Relaxed structures from a DFT study of B on C's site at the Si core of the Lomer edge dislocation in SiC (F-43m)

They can include metastable forms and reference structures, such as a clean host or a free molecule. Learned potentials proposed many of the starting structures, and made any amorphous part.

The defect in the dipole's cell (BC279Si280, charge +1), relaxed in r2SCAN:
560
Lattice="15.3561 -15.482 -1.5404 15.3562 15.482 1.5401 0 0 12.3218" pbc="T T T"
Si 15.306 -13.824 -0.001
C 13.914 -12.653 0
C 16.964 -12.726 -0.001
Si 15.746 -9.398 0
Si 18.824 -9.441 0
Si 12.737 -9.32 0
Si 9.729 -9.207 0
C 14.277 -8.265 0
C 17.315 -8.305 0
C 20.428 -8.342 0.001
C 8.187 -8.195 0
C 11.271 -8.208 0
Si 6.648 -5.165 0
Si 9.726 -5.165 0.001
Si 12.737 -5.075 0
Si 15.735 -4.992 0.001
Si 18.821 -4.944 0.001
Si 21.966 -4.868 0.001
Si 25.121 -4.868 0.001
C 8.187 -4.18 0.001
C 5.176 -4.062 0
C 11.198 -4.062 0
C 14.17 -3.912 0.001
C 17.218 -3.861 0.001
C 20.34 -3.787 0.001
C 26.747 -3.787 0.001
C 23.544 -3.687 0.001
Si 7.031 -1.047 0.002
Si 9.344 -1.047 0.002
Si 4.15 -0.701 0.005
Si 12.224 -0.701 0.005
Si 1.112 -0.59 0
Si 15.262 -0.589 0
Si 18.361 -0.516 0
Si 28.726 -0.516 0
Si 21.552 -0.361 0
Si 25.535 -0.361 0
C 15.064 -14.908 1.54
Si 14.072 -11.565 1.54
Si 17.119 -11.634 1.54
C 18.761 -10.561 1.539
C 15.665 -10.49 1.54
C 12.678 -10.374 1.54
Si 8.187 -7.185 1.541
Si 11.273 -7.188 1.541
Si 14.288 -7.198 1.541
Si 17.325 -7.193 1.541
Si 20.433 -7.192 1.543
Si 23.543 -7.189 1.543
C 6.64 -6.178 1.541
C 9.735 -6.178 1.541
C 12.779 -6.12 1.541
C 15.79 -6.085 1.541
C 18.867 -6.072 1.541
C 21.988 -6.028 1.541
Si 8.187 -3.181 1.542
Si 5.247 -3.024 1.541
Si 11.128 -3.023 1.541
Si 14.049 -2.831 1.543
Si 17.1 -2.76 1.541
Si 20.258 -2.662 1.541
Si 26.83 -2.662 1.541
Si 23.544 -2.529 1.541
C 6.77 -2.055 1.542
C 9.605 -2.055 1.542
C 3.918 -1.773 1.545
C 12.457 -1.773 1.545
C 15.47 -1.675 1.541
C 18.562 -1.612 1.541
C 28.525 -1.612 1.541
C 21.773 -1.478 1.541
C 25.314 -1.478 1.541
Si 6.19 1.409 1.52
Si 10.184 1.409 1.52
Si 3.031 1.587 1.537
Si 13.344 1.587 1.537
Si 16.425 1.658 1.54
Si 19.442 1.758 1.54
Si 27.646 1.758 1.54
Si 22.255 2.087 1.54
Si 24.832 2.087 1.54
C 8.187 2.379 1.456
C 4.773 2.655 1.536
C 11.601 2.655 1.536
C 14.767 2.756 1.54
C 17.817 2.829 1.54
C 20.701 3.049 1.54
C 26.386 3.049 1.54
C 23.544 3.324 1.54
Si 6.614 5.982 1.548
Si 9.761 5.982 1.548
Si 12.907 6.041 1.54
Si 15.985 6.084 1.54
Si 18.994 6.162 1.54
Si 22.002 6.275 1.54
C 8.187 7.126 1.541
C 11.303 7.141 1.542
C 14.416 7.177 1.54
C 17.453 7.217 1.54
C 20.46 7.274 1.54
Si 18.994 10.407 1.54
Si 12.91 10.538 1.542
Si 15.996 10.49 1.541
C 14.513 11.621 1.541
C 17.561 11.569 1.542
Si 15.309 -13.823 3.081
C 13.915 -12.653 3.081
C 16.967 -12.726 3.081
Si 15.747 -9.398 3.081
Si 18.826 -9.443 3.08
Si 12.737 -9.32 3.081
Si 9.729 -9.208 3.081
C 20.432 -8.35 3.08
C 14.278 -8.266 3.081
C 17.316 -8.306 3.081
C 8.187 -8.196 3.081
C 11.271 -8.208 3.081
Si 6.648 -5.165 3.081
Si 9.726 -5.165 3.081
Si 12.737 -5.076 3.081
Si 15.735 -4.992 3.081
Si 18.821 -4.944 3.081
Si 21.966 -4.868 3.081
Si 25.121 -4.868 3.081
C 8.187 -4.18 3.082
C 5.176 -4.063 3.082
C 11.198 -4.062 3.082
C 14.169 -3.912 3.082
C 17.217 -3.861 3.081
C 20.34 -3.787 3.081
C 26.747 -3.787 3.081
C 23.544 -3.687 3.081
Si 7.037 -1.046 3.079
Si 9.337 -1.046 3.079
Si 4.166 -0.689 3.08
Si 12.208 -0.689 3.08
Si 1.118 -0.588 3.08
Si 15.257 -0.588 3.08
Si 18.358 -0.516 3.08
Si 28.729 -0.516 3.08
Si 21.551 -0.361 3.081
Si 25.536 -0.361 3.08
C 5.895 0.374 3.078
C 10.479 0.374 3.079
C 2.795 0.51 3.08
C 13.579 0.511 3.08
C 16.667 0.574 3.081
C 19.763 0.673 3.081
C 27.325 0.673 3.081
C 22.726 1.07 3.081
C 24.362 1.07 3.081
Si 8.188 3.626 3.075
Si 4.899 3.758 3.078
Si 11.476 3.758 3.078
Si 14.612 3.848 3.08
Si 17.659 3.917 3.081
Si 20.609 4.1 3.08
Si 26.478 4.1 3.08
Si 23.544 4.288 3.08
C 6.596 4.79 3.073
C 9.778 4.791 3.073
C 12.969 4.921 3.08
C 16.066 4.992 3.081
C 19.053 5.107 3.081
C 22.013 5.27 3.08
C 25.074 5.27 3.08
Si 11.298 8.29 3.083
Si 14.406 8.289 3.081
Si 17.443 8.284 3.081
Si 20.458 8.294 3.081
C 12.864 9.41 3.082
C 15.94 9.397 3.081
C 18.952 9.362 3.081
C 9.743 9.454 3.082
Si 14.63 12.722 3.081
Si 17.681 12.65 3.083
C 16.261 13.807 3.081
C 15.064 -14.908 4.621
Si 14.072 -11.565 4.621
Si 17.119 -11.634 4.621
C 18.762 -10.561 4.622
C 15.665 -10.49 4.621
C 12.678 -10.375 4.621
Si 8.187 -7.185 4.621
Si 11.273 -7.189 4.621
Si 14.288 -7.198 4.621
Si 17.326 -7.193 4.62
Si 20.432 -7.192 4.618
Si 23.544 -7.188 4.618
C 6.64 -6.179 4.621
C 9.735 -6.179 4.621
C 12.779 -6.121 4.621
C 15.791 -6.086 4.621
C 18.867 -6.072 4.62
C 21.988 -6.028 4.62
Si 8.187 -3.177 4.621
Si 5.249 -3.022 4.621
Si 11.125 -3.022 4.621
Si 14.046 -2.828 4.621
Si 17.099 -2.759 4.621
Si 20.257 -2.662 4.62
Si 26.83 -2.662 4.62
Si 23.544 -2.529 4.62
C 6.769 -2.05 4.621
C 9.605 -2.05 4.621
C 3.926 -1.764 4.621
C 12.448 -1.764 4.621
C 15.467 -1.673 4.621
C 18.561 -1.611 4.621
C 28.526 -1.612 4.621
C 21.772 -1.477 4.621
C 25.315 -1.478 4.621
Si 6.215 1.426 4.621
Si 10.159 1.426 4.621
Si 3.038 1.591 4.621
Si 13.336 1.591 4.621
Si 16.422 1.659 4.621
Si 19.441 1.758 4.621
Si 27.647 1.758 4.621
Si 22.255 2.087 4.621
Si 24.832 2.087 4.621
C 8.188 2.4 4.621
C 4.779 2.656 4.621
C 11.596 2.656 4.621
C 14.764 2.756 4.621
C 17.816 2.829 4.621
C 20.701 3.049 4.621
C 26.386 3.049 4.621
C 23.544 3.324 4.621
Si 6.621 5.962 4.621
Si 9.754 5.963 4.621
Si 12.905 6.039 4.621
Si 15.984 6.083 4.621
Si 18.994 6.162 4.621
Si 22.002 6.274 4.621
C 8.187 7.118 4.621
C 11.298 7.132 4.621
C 14.415 7.176 4.621
C 17.453 7.216 4.621
C 20.46 7.274 4.621
Si 18.994 10.406 4.621
Si 12.91 10.538 4.621
Si 15.996 10.489 4.622
C 14.514 11.621 4.621
C 17.562 11.569 4.622
Si 15.306 -13.824 6.162
C 13.914 -12.653 6.161
C 16.964 -12.726 6.162
Si 15.746 -9.398 6.161
Si 18.824 -9.441 6.161
Si 12.737 -9.32 6.161
Si 9.729 -9.208 6.161
C 14.277 -8.266 6.161
C 17.315 -8.305 6.161
C 20.428 -8.341 6.16
C 8.187 -8.196 6.161
C 11.271 -8.208 6.161
Si 6.648 -5.165 6.16
Si 9.726 -5.165 6.16
Si 12.737 -5.076 6.16
Si 15.735 -4.992 6.16
Si 18.821 -4.944 6.16
Si 21.966 -4.868 6.16
Si 25.122 -4.868 6.16
C 8.187 -4.18 6.159
C 5.176 -4.063 6.16
C 11.198 -4.062 6.16
C 14.169 -3.912 6.159
C 17.217 -3.861 6.16
C 20.34 -3.787 6.16
C 26.747 -3.787 6.16
C 23.544 -3.687 6.16
Si 7.037 -1.046 6.163
Si 9.337 -1.046 6.163
Si 4.166 -0.689 6.162
Si 12.208 -0.689 6.162
Si 1.118 -0.589 6.161
Si 15.257 -0.588 6.161
Si 18.358 -0.516 6.161
Si 28.729 -0.516 6.161
Si 21.551 -0.361 6.161
Si 25.536 -0.361 6.161
C 5.895 0.373 6.163
C 10.479 0.374 6.164
C 2.795 0.51 6.161
C 13.579 0.511 6.161
C 16.667 0.574 6.161
C 19.763 0.673 6.161
C 27.325 0.673 6.161
C 22.726 1.07 6.161
C 24.362 1.07 6.161
Si 8.188 3.626 6.167
Si 4.899 3.757 6.163
Si 11.476 3.758 6.164
Si 14.612 3.847 6.162
Si 17.659 3.917 6.161
Si 20.609 4.1 6.161
Si 26.478 4.1 6.161
Si 23.544 4.288 6.161
C 6.597 4.791 6.169
C 9.778 4.791 6.169
C 12.969 4.921 6.162
C 16.066 4.991 6.161
C 19.053 5.107 6.161
C 22.013 5.27 6.161
C 25.074 5.27 6.161
Si 11.298 8.29 6.159
Si 14.405 8.288 6.161
Si 17.443 8.284 6.161
Si 20.458 8.293 6.161
C 12.864 9.409 6.16
C 15.94 9.396 6.161
C 18.951 9.361 6.161
C 9.743 9.454 6.16
Si 14.632 12.723 6.161
Si 17.685 12.654 6.161
C 16.264 13.808 6.161
C 15.058 -14.909 7.701
Si 14.07 -11.565 7.702
Si 17.116 -11.635 7.703
C 18.76 -10.559 7.703
C 15.663 -10.489 7.701
C 12.677 -10.374 7.701
Si 8.187 -7.184 7.701
Si 11.273 -7.188 7.701
Si 14.287 -7.197 7.701
Si 17.324 -7.192 7.701
Si 20.43 -7.187 7.7
Si 23.544 -7.182 7.7
C 6.64 -6.178 7.701
C 9.735 -6.178 7.701
C 12.779 -6.12 7.701
C 15.79 -6.084 7.701
C 18.866 -6.07 7.7
C 21.987 -6.025 7.7
Si 8.187 -3.181 7.7
Si 5.247 -3.024 7.7
Si 11.128 -3.023 7.7
Si 14.049 -2.831 7.699
Si 17.1 -2.76 7.701
Si 20.258 -2.662 7.701
Si 26.83 -2.662 7.701
Si 23.544 -2.529 7.701
C 6.77 -2.055 7.7
C 9.605 -2.055 7.7
C 3.917 -1.773 7.696
C 12.457 -1.772 7.696
C 15.47 -1.675 7.701
C 18.562 -1.612 7.701
C 28.525 -1.612 7.701
C 21.773 -1.478 7.701
C 25.314 -1.478 7.701
Si 6.19 1.409 7.722
Si 10.184 1.41 7.722
Si 3.031 1.587 7.705
Si 13.344 1.587 7.705
Si 16.425 1.658 7.702
Si 19.442 1.758 7.701
Si 27.646 1.758 7.701
Si 22.255 2.087 7.701
Si 24.832 2.087 7.701
C 4.773 2.655 7.706
C 11.601 2.655 7.706
C 14.767 2.755 7.702
C 17.817 2.829 7.701
C 20.701 3.049 7.701
C 26.386 3.049 7.701
C 23.544 3.324 7.701
Si 6.613 5.982 7.694
Si 9.761 5.982 7.694
Si 12.907 6.041 7.702
Si 15.985 6.084 7.701
Si 18.994 6.162 7.701
Si 22.002 6.274 7.701
C 8.187 7.126 7.701
C 11.303 7.14 7.7
C 14.416 7.177 7.702
C 17.453 7.216 7.701
C 20.46 7.274 7.701
Si 18.994 10.406 7.701
Si 12.91 10.538 7.7
Si 15.996 10.49 7.7
C 14.514 11.621 7.7
C 17.562 11.569 7.699
C 8.188 2.378 7.787
Si 15.303 -13.824 9.241
C 13.911 -12.653 9.242
C 16.956 -12.728 9.241
Si 15.745 -9.397 9.241
Si 18.823 -9.438 9.241
Si 12.737 -9.32 9.241
Si 9.729 -9.207 9.242
C 14.277 -8.265 9.241
C 17.314 -8.303 9.241
C 20.425 -8.335 9.241
C 8.187 -8.195 9.242
C 11.271 -8.208 9.241
Si 6.648 -5.165 9.241
Si 9.726 -5.165 9.241
Si 12.737 -5.075 9.241
Si 15.735 -4.992 9.241
Si 18.821 -4.943 9.241
Si 21.966 -4.867 9.241
Si 25.122 -4.867 9.241
C 8.187 -4.18 9.241
C 5.176 -4.062 9.241
C 11.198 -4.062 9.241
C 14.169 -3.912 9.24
C 17.217 -3.861 9.241
C 20.34 -3.787 9.241
C 26.747 -3.787 9.241
C 23.544 -3.686 9.241
Si 7.031 -1.047 9.24
Si 9.344 -1.047 9.24
Si 4.15 -0.702 9.236
Si 12.224 -0.701 9.237
Si 1.112 -0.59 9.242
Si 15.262 -0.59 9.242
Si 18.361 -0.516 9.242
Si 28.726 -0.516 9.241
Si 21.552 -0.361 9.241
Si 25.535 -0.361 9.241
C 5.839 0.33 9.231
C 10.535 0.331 9.232
C 2.781 0.504 9.242
C 13.593 0.504 9.242
C 16.672 0.573 9.242
C 19.765 0.672 9.241
C 27.322 0.673 9.241
C 22.726 1.07 9.241
C 24.361 1.07 9.241
Si 8.188 3.743 9.227
Si 4.89 3.753 9.248
Si 11.484 3.753 9.248
Si 14.615 3.847 9.243
Si 17.661 3.917 9.242
Si 20.61 4.1 9.242
Si 26.477 4.101 9.242
Si 23.544 4.288 9.242
C 6.585 4.82 9.246
C 9.79 4.82 9.246
C 12.971 4.923 9.243
C 16.068 4.992 9.242
C 19.054 5.108 9.242
C 22.013 5.27 9.242
C 25.074 5.27 9.241
Si 11.301 8.295 9.24
Si 14.407 8.29 9.241
Si 17.443 8.284 9.241
Si 20.458 8.294 9.241
C 12.865 9.412 9.241
C 15.941 9.398 9.241
C 18.952 9.362 9.241
C 9.744 9.457 9.24
Si 14.63 12.722 9.241
Si 17.681 12.65 9.239
C 16.261 13.807 9.241
C 15.058 -14.909 10.782
Si 14.07 -11.565 10.781
Si 17.115 -11.635 10.78
C 18.76 -10.559 10.78
C 15.663 -10.489 10.782
C 12.677 -10.374 10.782
Si 8.187 -7.184 10.782
Si 11.273 -7.188 10.782
Si 14.287 -7.197 10.782
Si 17.324 -7.191 10.782
Si 20.43 -7.187 10.783
Si 23.544 -7.182 10.783
C 6.64 -6.178 10.782
C 9.735 -6.178 10.782
C 12.779 -6.12 10.782
C 15.79 -6.084 10.782
C 18.866 -6.07 10.782
C 21.987 -6.025 10.783
Si 8.187 -3.18 10.782
Si 5.247 -3.022 10.782
Si 11.127 -3.022 10.782
Si 14.05 -2.831 10.782
Si 17.101 -2.76 10.782
Si 20.258 -2.662 10.782
Si 26.829 -2.662 10.782
Si 23.544 -2.529 10.782
C 6.771 -2.053 10.782
C 9.603 -2.053 10.782
C 3.916 -1.773 10.782
C 12.459 -1.773 10.782
C 15.472 -1.676 10.782
C 18.563 -1.612 10.782
C 28.524 -1.612 10.782
C 21.773 -1.478 10.782
C 25.314 -1.478 10.782
Si 6.161 1.368 10.781
Si 10.213 1.369 10.782
Si 3.023 1.588 10.782
Si 13.351 1.588 10.782
Si 16.428 1.658 10.782
Si 19.443 1.758 10.782
Si 27.644 1.758 10.782
Si 22.256 2.087 10.782
Si 24.832 2.087 10.782
B 8.187 2.165 10.78
C 4.75 2.64 10.782
C 11.624 2.641 10.782
C 14.775 2.754 10.782
C 17.82 2.829 10.782
C 20.702 3.049 10.782
C 26.385 3.049 10.782
C 23.544 3.324 10.782
Si 6.61 5.997 10.782
Si 9.765 5.997 10.782
Si 12.908 6.043 10.782
Si 15.986 6.085 10.782
Si 18.994 6.162 10.782
Si 22.002 6.275 10.782
C 8.188 7.135 10.782
C 11.306 7.147 10.782
C 14.417 7.178 10.782
C 17.454 7.217 10.782
C 20.46 7.274 10.782
Si 18.994 10.407 10.782
Si 12.911 10.539 10.782
Si 15.996 10.49 10.781
C 14.513 11.621 10.782
C 17.561 11.569 10.781
C 5.839 0.33 12.332
C 10.535 0.331 12.333
C 2.782 0.504 12.322
C 13.593 0.504 12.322
C 16.672 0.573 12.322
C 19.765 0.672 12.322
C 27.322 0.673 12.322
C 22.726 1.07 12.322
C 24.361 1.07 12.322
Si 8.188 3.741 12.336
Si 4.89 3.753 12.315
Si 11.484 3.753 12.316
Si 14.615 3.847 12.321
Si 17.661 3.917 12.322
Si 20.61 4.101 12.322
Si 26.477 4.101 12.322
Si 23.544 4.289 12.322
C 6.585 4.82 12.317
C 9.79 4.82 12.318
C 12.971 4.923 12.321
C 16.068 4.992 12.322
C 19.054 5.108 12.322
C 22.013 5.27 12.322
C 25.074 5.27 12.322
Si 11.301 8.295 12.324
Si 14.406 8.29 12.322
Si 17.443 8.285 12.322
Si 20.458 8.294 12.322
C 12.865 9.412 12.323
C 15.941 9.398 12.322
C 18.952 9.362 12.322
C 9.744 9.457 12.323
Si 14.63 12.722 12.322
Si 17.681 12.65 12.322
C 16.259 13.806 12.322
